Simulation summary

crystal	system	functional	remark	ΔE_seg,FS from substitutional bulk Ir, minimum-energy site on either fracture surface, negative if bound [eV]
Cu solute atom at the [001] symmetric tilt Σ5 (210) grain boundary in face-centred cubic Ir	A = 0.83 nm² per solute	r²SCAN	not checked against measurements; the fracture surfaces are metastable	-1.31